When an O atom (bonded to 2 Ga and 1 Zn at 1.86 to 1.96 Å) (the lower in coupling of 2 such) in amorphous Ga-Zn oxide (Ga:Zn = 1:1) (defect-free, quenched sample 1) is calculated with HSE06 on r2SCAN geometries (remark: such values missed their lab check; a learned potential made the glass), the ¹⁷O QCC (C_Q) is 6.25 MHz. When the gas-phase dissociative ionization e⁻ + SiH2FI → SiH2F⁺ + I + 2 e⁻ is calculated with PBE0-D3(BJ)//ωB97X-D3(BJ) (remark: not checked against measurements), the Eth (thermochemical, 0 K) is 11.46 eV. We ran r2SCAN+rVV10 on a surface Re atom (bonded to 12 Re; 2.1 Å below the surface's top heavy atom; one of 16 alike) of pristine Re(0001) and found that its minimum bond distance r_min(Re–Re) is 2.62 angstrom and its Re-Re bond length (max) is 2.79 angstrom. We ran HSE06 on r2SCAN geometries on an O atom (bonded to 2 In and 2 Ga; 3.66 Å from the defect) at an O vacancy holding one H (charge +1; as H on metal; the missing O was bonded to 1 In, 2 Ga and 1 Zn; nearest metals Ga at 1.8 Å, In at 2.0 Å, Ga at 2.5 Å, Zn at 2.6 Å and Ga at 3.7 Å) in amorphous In-Ga-Zn-O (In:Ga:Zn = 1:2:1) (remark: such values missed their lab check; a learned potential made the glass) and found that its ¹⁷O QCC (C_Q) is 2.38 MHz. When acetic acid adsorbed on AlN(0001), with NH2 on three in four of the top Al atoms and NH3 on the rest (1.00 nm² cell) is calculated with r2SCAN+rVV10 (remark: the polar slab has an unscreened field), the closest approach of the molecule's H to any surface N atom is 1.60 angstrom, the closest approach of the molecule's O to any surface H atom is 2.27 angstrom, the percentage elongation of the most stretched O-H bond of the adsorbate is 8 % and the net Bader charge of the adsorbed molecule is -0.10 e. When the first transition state in the aqueous cleavage of the Si-As bond of SiH2(OH)-AsH2 (a cluster model of arsenic-doped silicon) by HF2⁻ (3 further explicit waters, etchant at 1 mol/L, associative path; at this point: Si-F forms) is calculated with B3LYP-D4/C-PCM, the Si–As distance to the leaving group is 2.390 angstrom, the imaginary frequency magnitude is 49 cm^-1, the length of the forming Si–F bond is 2.214 angstrom and the angle θ between the incipient bond and the bond to the leaving group (LG) is 82 degrees. We ran ωB97M-V//ωB97X-D3(BJ) on the gas-phase ion-pair formation e⁻ + MgMe(NH2) → Mg(NH2)⁺ + CH3⁻ + e⁻ (remark: not checked against measurements) and found that its Eth (thermochemical, 0 K) is 9.79 eV. When N2O on clean Ru(0001) (coverage 0.99 per nm², intact) is calculated with rev-vdW-DF2 (remark: at best metastable, as a reacted form is lower in r2SCAN+rVV10), the shortest N-Ru bond length between adsorbate and surface is 1.99 angstrom.